Within r2SCAN, monoclinic ZnAgIn<sub>2</sub> (#6) (remark: doubtful) is found to have a mean Fermi velocity ⟨v<sub>F</sub>⟩ of 11.92 10⁵ m/s.
orthorhombic Cu<sub>2</sub>SrO<sub>3</sub> (#65) (P = 10 GPa) was studied in r2SCAN, where its density of states N(E) averaged over approximately E<sub>F</sub> ± 0.4 eV equals 0.290 states/eV per atom and its highest Γ-point phonon frequency of the simulation cell equals 652.3 cm-1.